Computed values

Si5Sn (space group Cmc21) | HSE06 | density of states within about 0.4 eV of the Fermi energy 0.020 states/eV per atom